r2SCAN meta-GGA gives Mo2TiNa2O9 [P3c1, #158] an average volume per atom of 12 A^3/atom.
DFT (PBEsol) predicts that Ag2Li4Te3 [P-3m1, #164] has an average volume per atom of 23 A^3/atom.
r2SCAN meta-GGA predicts that Al4CuLaSi2 [P4/mmm, #123] has an average volume per atom of 18 A^3/atom.
r2SCAN meta-GGA predicts that Pt2BaRa3 [P-3m1, #164] has an average volume per atom of 49 A^3/atom.
DFT (PBE) gives GaKS2 [I-42d, #122] an average volume per atom of 26 A^3/atom.
r2SCAN meta-GGA gives ThBe2Se4 [Cccm, #66] an average volume per atom of 22 A^3/atom.
r2SCAN meta-GGA predicts that WTaCsO6 [P4_1, #76] has an average volume per atom of 16 A^3/atom.
r²SCAN+rVV10 gives CsSrPSeS3 [Pnma] an average volume per atom of 29 A^3/atom.
r2SCAN meta-GGA predicts that RuThTe [F-43m, #216] has an average volume per atom of 25 A^3/atom.
r2SCAN meta-GGA gives Y5Pt3 [P63/mcm] an average volume per atom of 24 A^3/atom.
DFT (PBE) predicts that LaAgAuTl [F-43m] has an average volume per atom of 24 A^3/atom.
DFT (PBEsol) predicts that Al3ZnCa2 [R-3m, #166] has an average volume per atom of 20 A^3/atom.